SCAN predicts that scrutinyite (lead dioxide) (remark: doubtful: it includes the strain energy of another functional's geometry) has a formation energy of -0.99 eV per atom. In the lab, it shows a formation enthalpy of -265.95 kJ/mol (α (columbite type)).
GGA-PBEsol predicts that Be2 Ge1 P4 Sn1 (I-4) has a formation energy of -0.25 eV per atom.
r²SCAN predicts that EuCuGa2 (Cmcm) has a formation energy of -0.47 eV per atom.
r2SCAN+D3(BJ) predicts that Nb2 Pd1 Se6 (C2/m) has a formation energy of -0.81 eV per atom.
r2SCAN+D3(BJ) gives Ga4 In2 S3 Te3 (Cm) a formation energy of -0.56 eV per atom.
HSE predicts that Pt1 Y2 (Pnma) (remark: doubtful: it includes the strain energy of another functional's geometry) has a formation energy of -1.05 eV per atom.
GGA-PBEsol gives Bi1 S4 Sb1 Se1 Sn2 (Cm) a formation energy of -0.35 eV per atom.
PET-MAD-S 1.6 (machine-learned potential) predicts that Al2 In3 N6 Sc1 (P31m) has a formation energy of -0.86 eV per atom.